We ran mBEEF on Y substituting for La in orthorhombic LaGaO3 [Pnma] (1 in 8) (remark: doubtful: it includes the strain energy of another functional's geometry) and found that its ΔE<sub>sub</sub> is 0.04 eV.

We ran r2SCAN+D3(BJ) on a Sb-on-Te substitution (4-fold site) in monoclinic TaTe<sub>2</sub>Br<sub>2</sub> [C2/m] (1-in-16 replacement) and found that its ΔE<sub>sub</sub> is 0.56 eV.

We ran HSE06 on a Sb-on-Te substitution in orthorhombic PbCd<sub>3</sub>Se<sub>3</sub>Te [Pmm2] (1-in-4 replacement) and found that its ΔE<sub>sub</sub> is 2.03 eV.

When a Mn-on-Ni substitution (10-fold site) in tetragonal VNi<sub>5</sub>In [P4/mmm] (1-in-20 replacement) is calculated with PBEsol, the ΔE<sub>sub</sub> is 0.83 eV.

When a Se-on-As substitution (next to 1 Al and 3 Ga) in trigonal InGaAlAs<sub>3</sub> [P3m1] (1-in-12 replacement) is calculated with r2SCAN, the ΔE<sub>sub</sub> is 0.42 eV.

When Ge substituting for As (site 2 of 5) in In2Ga2BAs5 [Cm] (1 in 15) is calculated with r2SCAN, the ΔE<sub>sub</sub> is 1.11 eV.

We ran r2SCAN+D3(BJ) on a Cl-on-Te substitution in skippenite (Bi<sub>2</sub>Se<sub>2</sub>Te) [R-3m] (1-in-7 replacement) (remark: doubtful) and found that its ΔE<sub>sub</sub> is -0.71 eV.

When a Lu-on-Sb substitution (site 1 of 2) in hexagonal GeSb<sub>4</sub>Te<sub>7</sub> [P-3m1] (1-in-12 replacement) is calculated with LDA (remark: doubtful: it includes the strain energy of another functional's geometry), the ΔE<sub>sub</sub> is -2.47 eV.

We ran r2SCAN+SOC on a vanadium-on-Nb substitution in cubic Nb<sub>3</sub>Ru [Pm-3n] (1-in-24 replacement) (remark: doubtful: it includes the strain energy of another functional's geometry) and found that its ΔE<sub>sub</sub> is 0.16 eV.

We ran r2SCAN+D3(BJ) on an Ag-on-Sr substitution in orthorhombic Sr<sub>2</sub>SnO<sub>4</sub> [Cmce] (1-in-8 replacement) and found that its ΔE<sub>sub</sub> is 7.21 eV.

We ran PBEsol on a C-on-P substitution (site 1 of 3) in monoclinic In<sub>7</sub>N<sub>3</sub>P<sub>3</sub>As [Cm] (1-in-6 replacement) (remark: doubtful: it relaxed to a cell whose proportions differ from the given one's by over 8%) and found that its ΔE<sub>sub</sub> is 2.84 eV.

When a S-on-O substitution (site 3 of 6) in monoclinic BaV<sub>3</sub>O<sub>8</sub> [P2<sub>1</sub>/m] (1-in-32 replacement) is calculated with mBEEF (remark: doubtful: it includes the strain energy of another functional's geometry), the ΔE<sub>sub</sub> is 3.97 eV.